DFT results

Si$_6$CSnGe$_4$ [Cm] was studied in PBE, where its V/N equals 20 Å³ per atom.
Within PBEsol, MgCdSSe [Pmm2] is found to have a V/N of 25 Å³ per atom.
Ga$_2$AlP$_2$As [I-4m2] was studied in PBEsol, where its V/N equals 21 Å³ per atom.
Within PBEsol, indium aluminum oxide (InAlO$_3$) [Cm] is found to have a V/N of 11 Å³ per atom.